Simulation summary

rev-vdW-DF2 gives RhH(PF₃)₄ adsorbed on Rh(111) with an H precoverage of 7.6 nm⁻² (1.57 nm² surface supercell) a nearest-neighbour distance from adsorbate Rh to surface Rh of 2.88 Å, a shortest P-Rh distance (adsorbate P, surface Rh) of 2.25 Å, a shortest H-Rh distance (adsorbate H, surface Rh) of 1.78 Å, a maximum Rh-P bond length within the adsorbate of 2.49 Å, a maximum F-P bond length within the adsorbate of 1.67 Å and a length of the Rh–H bond in the adsorbed state of 1.81 Å.